First-principles data

formula  space group  case  functional  result
YVO3  P63mc  -  r²SCAN+U  shear modulus G 67 GPa; tensile modulus 178 GPa
MoCrRu4ZnAl  P4/mmm  (112) surface  DFT-PBEsol  work function φ 4.78 eV
GeIrO3  P-3m1  -  DFT (r2SCAN)  D$_{calc}$ 8.67 g/cm3; energy relative to competing phases 326 meV atom⁻¹; energy of cohesion 4.95 eV atom⁻¹; electronic density of states at the Fermi level N(E$_F$) 0.14 per eV per atom
As$_4$Ga$_2$SiZn  I$\bar{4}$2m, tetragonal  -  DFT (r2SCAN)  D$_{calc}$ 5.00 g/cm3; energy relative to competing phases 1 meV atom⁻¹; energy of cohesion 3.28 eV atom⁻¹
NiSn$_6$V$_2$  I4/mcm, tetragonal  double counting: fixed, bands: pbesol, kelvin: 600  PBEsol+DMFT at 600 K with a fixed double counting, paramagnetic  PM-state E$_{gap}$ (DMFT) 0.0 eV; m*/m$_{band}$ (DMFT) 1.85; DMFT electronic specific heat coefficient per formula unit 36.8 mJ/(mol K²); largest long-lived local moment along one axis in paramagnetic DMFT 1.17 μ_B; maximum instantaneous local moment along a single axis (DMFT) 2.25 μ_B
B$_2$Be$_2$Fe  Pnnm, orthorhombic  -  DFT (r2SCAN)  magnetic moment 0.00 μB/atom
AlCr$_2$Ru$_3$  P$\bar{3}$m1, trigonal  (11$\bar{2}$0) surface  DFT-PBEsol  surface energy 2.71 J m-2
N$_4$Ti$_3$V  I4/mmm, tetragonal  -  DFT (r2SCAN)  maximum local moment m$_{max}$ 1.45 μ_B; magnetization 0.00 T; Fermi-level spin polarization magnitude 0.00 %; energy of the lowest non-ferromagnetic order relative to the ferromagnetic state -96 meV per magnetic atom